1. CaLaIrCu [Amm2, No. 38]: r2SCAN meta-GGA mean Bader basin volume (Ca) 14.8 Å³, mean Bader basin volume (La) 23.6 Å³, mean Bader basin volume (Ir) 31.2 Å³, mean Bader basin volume (Cu) 24.5 Å³
2. Pt4CuSn [C2/m]: r2SCAN meta-GGA mean Bader basin volume (Pt) 17.4 Å³, mean Bader basin volume (Cu) 10.6 Å³, mean Bader basin volume (Sn) 13.2 Å³
3. Mg5SnCl12 [C2/m, No. 12]: r2SCAN+rVV10 mean Bader basin volume (Mg) 5.5 Å³, mean Bader basin volume (Sn) 21.0 Å³, mean Bader basin volume (Cl) 30.8 Å³
4. C7H13N3O3 [P21]: r2SCAN+rVV10 mean Bader basin volume (C) 8.1 Å³, mean Bader basin volume (H) 5.5 Å³, mean Bader basin volume (O) 16.7 Å³, mean Bader basin volume (N) 12.0 Å³
5. Sr5YSe6 [C2/m]: r2SCAN+rVV10 mean Bader basin volume (Sr) 19.3 Å³, mean Bader basin volume (Y) 16.5 Å³, mean Bader basin volume (Se) 38.9 Å³
6. ZrAuZn3 [P21/m, No. 11]: r2SCAN meta-GGA mean Bader basin volume (Zr) 15.6 Å³, mean Bader basin volume (Au) 21.4 Å³, mean Bader basin volume (Zn) 14.7 Å³
7. PaOCl2 [Pbam]: r2SCAN meta-GGA mean Bader basin volume (Pa) 18.1 Å³, mean Bader basin volume (O) 12.6 Å³, mean Bader basin volume (Cl) 30.7 Å³
8. LaAgAl2 [Cmcm, No. 63]: r2SCAN meta-GGA mean Bader basin volume (La) 24.2 Å³, mean Bader basin volume (Ag) 30.2 Å³, mean Bader basin volume (Al) 18.6 Å³
9. TbFe2Zn20 [Fd-3m, No. 227]: r2SCAN meta-GGA mean Bader basin volume (Tb) 16.8 Å³, mean Bader basin volume (Fe) 12.5 Å³, mean Bader basin volume (Zn) 14.7 Å³
10. BiScMoO6 [P-31c, No. 163]: r2SCAN meta-GGA mean Bader basin volume (Bi) 17.7 Å³, mean Bader basin volume (Sc) 8.3 Å³, mean Bader basin volume (Mo) 8.5 Å³, mean Bader basin volume (O) 14.0 Å³
11. 2H-niobium diselenide: r2SCAN+rVV10 mean Bader basin volume (Nb) 13.9 Å³, mean Bader basin volume (Se) 27.0 Å³
12. LaPaGe2O8 [I-4m2, No. 119]: r2SCAN meta-GGA mean Bader basin volume (La) 16.9 Å³, mean Bader basin volume (Pa) 15.1 Å³, mean Bader basin volume (Ge) 8.2 Å³, mean Bader basin volume (O) 15.0 Å³
13. digallium pentatelluride [C2/m, No. 12]: r2SCAN+rVV10 mean Bader basin volume (Ga) 17.5 Å³, mean Bader basin volume (Te) 37.8 Å³
14. RbUO3Br [P21/m, No. 11]: r2SCAN meta-GGA mean Bader basin volume (Rb) 27.6 Å³, mean Bader basin volume (U) 15.3 Å³, mean Bader basin volume (O) 16.6 Å³, mean Bader basin volume (Br) 40.3 Å³
15. Ca4Pd3Si [Pmm2, No. 25]: r2SCAN meta-GGA mean Bader basin volume (Ca) 15.3 Å³, mean Bader basin volume (Pd) 33.8 Å³, mean Bader basin volume (Si) 30.8 Å³
16. FrAg3S2 [P-3m1, No. 164]: r2SCAN+rVV10 mean Bader basin volume (Fr) 42.3 Å³, mean Bader basin volume (Ag) 26.3 Å³, mean Bader basin volume (S) 29.2 Å³